DFT results

r2SCAN meta-GGA gives 2H-BaMnO3 (space group P63/mmc) a spin polarisation of a current along its best direction of 0.0 %, a largest altermagnetic splitting of 0.00 eV, a mean altermagnetic splitting of 0.000 eV and a lead of the best altermagnetic order over the best other of -1.6 meV per magnetic atom.

r2SCAN meta-GGA gives RbCr2PS (space group I4mm) a spin polarisation of a current along its best direction of 0.0 %, a largest altermagnetic splitting of 0.00 eV, a mean altermagnetic splitting of 0.000 eV and a lead of the best altermagnetic order over the best other of -3.3 meV per magnetic atom.

r²SCAN+U+rVV10 gives γ-MnO(OH) (space group P21/c) a spin polarisation of a current along its best direction of 0.0 %, a largest altermagnetic splitting of 0.00 eV, a mean altermagnetic splitting of 0.000 eV and a lead of the best altermagnetic order over the best other of -44.0 meV per magnetic atom.

r²SCAN+U predicts that VCl2 (space group Fd-3m) has a spin polarisation of a current along its best direction of 0.0 %, a largest altermagnetic splitting of 0.00 eV, a mean altermagnetic splitting of 0.000 eV and a lead of the best altermagnetic order over the best other of -0.6 meV per magnetic atom.

r2SCAN meta-GGA gives KMnF4 (space group C2/c) a spin polarisation of a current along its best direction of 0.0 %, a largest altermagnetic splitting of 0.00 eV, a mean altermagnetic splitting of 0.000 eV and a lead of the best altermagnetic order over the best other of -22.5 meV per magnetic atom.

r²SCAN+U gives Sr2CrZrO6 (space group Fm-3m) a spin polarisation of a current along its best direction of 0.0 %, a largest altermagnetic splitting of 0.00 eV and a mean altermagnetic splitting of 0.000 eV.

r²SCAN+U gives LiV2F5 (space group Imm2) a spin polarisation of a current along its best direction of 0.0 %, a largest altermagnetic splitting of 0.00 eV, a mean altermagnetic splitting of 0.000 eV and a lead of the best altermagnetic order over the best other of -4.6 meV per magnetic atom.

r²SCAN+U predicts that LiCo2AlO4 (space group Pmn21) has a spin polarisation of a current along its best direction of 0.0 %, a largest altermagnetic splitting of 0.00 eV, a mean altermagnetic splitting of 0.000 eV and a lead of the best altermagnetic order over the best other of 0.0 meV per magnetic atom.

r2SCAN meta-GGA gives BaMnO2 (space group P3121) a spin polarisation of a current along its best direction of 0.0 %, a largest altermagnetic splitting of 0.00 eV and a mean altermagnetic splitting of 0.000 eV.

r²SCAN+U gives Cs4Ni3F10 (space group Cmce) a spin polarisation of a current along its best direction of 0.0 %, a largest altermagnetic splitting of 0.00 eV, a mean altermagnetic splitting of 0.000 eV and a lead of the best altermagnetic order over the best other of -0.2 meV per magnetic atom.

r²SCAN+U predicts that Fe2AsF3 (space group I-4m2) has a spin polarisation of a current along its best direction of 0.0 %, a largest altermagnetic splitting of 0.00 eV, a mean altermagnetic splitting of 0.000 eV and a lead of the best altermagnetic order over the best other of -201.1 meV per magnetic atom.

r²SCAN+U predicts that CrO2 (space group P41212) has a spin polarisation of a current along its best direction of 0.0 %, a largest altermagnetic splitting of 0.00 eV, a mean altermagnetic splitting of 0.000 eV and a lead of the best altermagnetic order over the best other of -40.3 meV per magnetic atom.

r²SCAN+U gives MnFeF6 (space group P2/c) a spin polarisation of a current along its best direction of 0.0 %, a largest altermagnetic splitting of 0.00 eV, a mean altermagnetic splitting of 0.000 eV and a lead of the best altermagnetic order over the best other of -13.7 meV per magnetic atom.

r2SCAN meta-GGA predicts that ZnCo2InSe4 (space group P-42m) has a spin polarisation of a current along its best direction of 0.0 %, a largest altermagnetic splitting of 0.00 eV, a mean altermagnetic splitting of 0.000 eV and a lead of the best altermagnetic order over the best other of -158.2 meV per magnetic atom.

r2SCAN meta-GGA gives LaMn2GeN (space group Cmcm) a spin polarisation of a current along its best direction of 0.0 %, a largest altermagnetic splitting of 0.00 eV, a mean altermagnetic splitting of 0.000 eV and a lead of the best altermagnetic order over the best other of -202.7 meV per magnetic atom.

r²SCAN+U predicts that NaGeVO4 (space group Pnma) has a spin polarisation of a current along its best direction of 0.0 %, a largest altermagnetic splitting of 0.00 eV, a mean altermagnetic splitting of 0.000 eV and a lead of the best altermagnetic order over the best other of -0.7 meV per magnetic atom.

r²SCAN+rVV10 predicts that Cu2O(SO4) (space group C2/m) has a spin polarisation of a current along its best direction of 0.0 %, a largest altermagnetic splitting of 0.00 eV, a mean altermagnetic splitting of 0.000 eV and a lead of the best altermagnetic order over the best other of -5.2 meV per magnetic atom.

r²SCAN+U gives TlMnZrF7 (space group Cmcm) a spin polarisation of a current along its best direction of 0.0 %, a largest altermagnetic splitting of 0.00 eV and a mean altermagnetic splitting of 0.000 eV.

r2SCAN meta-GGA gives BaVS3 (space group Cmc21) a spin polarisation of a current along its best direction of 0.0 %, a largest altermagnetic splitting of 0.00 eV, a mean altermagnetic splitting of 0.000 eV and a lead of the best altermagnetic order over the best other of -28.9 meV per magnetic atom.

r2SCAN meta-GGA gives Mn2TlSbTe (space group P4mm) a spin polarisation of a current along its best direction of 0.0 %, a largest altermagnetic splitting of 0.00 eV, a mean altermagnetic splitting of 0.000 eV and a lead of the best altermagnetic order over the best other of -1.7 meV per magnetic atom.

r²SCAN+U gives CrF2 (space group P21/c) a spin polarisation of a current along its best direction of 0.0 %, a largest altermagnetic splitting of 0.00 eV, a mean altermagnetic splitting of 0.000 eV and a lead of the best altermagnetic order over the best other of -4.2 meV per magnetic atom.

r²SCAN+rVV10 predicts that NiTcI6 (space group P42/m) has a spin polarisation of a current along its best direction of 0.0 %, a largest altermagnetic splitting of 0.00 eV, a mean altermagnetic splitting of 0.000 eV and a lead of the best altermagnetic order over the best other of -6.6 meV per magnetic atom.

r²SCAN+U predicts that Ba4FeTaO8 (space group Cmmm) has a spin polarisation of a current along its best direction of 0.0 %, a largest altermagnetic splitting of 0.00 eV and a mean altermagnetic splitting of 0.000 eV.

r²SCAN+U+rVV10 gives MnSb2F12 (space group P-1) a spin polarisation of a current along its best direction of 0.0 %, a largest altermagnetic splitting of 0.00 eV and a mean altermagnetic splitting of 0.000 eV.

r²SCAN+U gives TiTcO4 (space group P21/c) a spin polarisation of a current along its best direction of 0.0 %, a largest altermagnetic splitting of 0.00 eV, a mean altermagnetic splitting of 0.000 eV and a lead of the best altermagnetic order over the best other of -84.7 meV per magnetic atom.

r²SCAN+rVV10 predicts that MgMn4Se5 (space group P63/mmc) has a spin polarisation of a current along its best direction of 0.0 %, a largest altermagnetic splitting of 0.00 eV, a mean altermagnetic splitting of 0.000 eV and a lead of the best altermagnetic order over the best other of -3.4 meV per magnetic atom.

r²SCAN+U predicts that Mn2HF3 (space group Cc) has a spin polarisation of a current along its best direction of 0.0 %, a largest altermagnetic splitting of 0.00 eV, a mean altermagnetic splitting of 0.000 eV and a lead of the best altermagnetic order over the best other of 0.0 meV per magnetic atom.

r2SCAN meta-GGA predicts that Mn2CoAs (space group I41/amd) has a spin polarisation of a current along its best direction of 0.0 %, a largest altermagnetic splitting of 0.00 eV and a mean altermagnetic splitting of 0.000 eV.

r²SCAN+U predicts that LiCrO2 (space group Fd-3m) has a spin polarisation of a current along its best direction of 0.0 %, a largest altermagnetic splitting of 0.00 eV, a mean altermagnetic splitting of 0.000 eV and a lead of the best altermagnetic order over the best other of -2.0 meV per magnetic atom.

r2SCAN meta-GGA gives BaMnRuH6 (space group Cc) a spin polarisation of a current along its best direction of 0.0 %, a largest altermagnetic splitting of 0.00 eV, a mean altermagnetic splitting of 0.000 eV and a lead of the best altermagnetic order over the best other of -13.3 meV per magnetic atom.

r2SCAN meta-GGA predicts that Sr2Cu3O5 (space group Immm) has a spin polarisation of a current along its best direction of 0.0 %, a largest altermagnetic splitting of 0.00 eV and a mean altermagnetic splitting of 0.000 eV.

r²SCAN+U+rVV10 gives Co2(TeO3)Cl2 (space group P21/m) a spin polarisation of a current along its best direction of 0.0 %, a largest altermagnetic splitting of 0.00 eV, a mean altermagnetic splitting of 0.000 eV and a lead of the best altermagnetic order over the best other of -11.5 meV per magnetic atom.